compound & case & theory & remark & solution energy referenced to bulk Cu [eV] & solution energy referenced to the isolated Cu atom [eV] \\
\hline
Cu interstitial in a-Nb2O5 & net charge +2, Fermi energy at midgap, cell average over ground-state sites & PBEsol on r2SCAN geometries & not checked against measurements; a learned potential made the glass; the glass settled further in some cells & 0.08 & -4.00 \\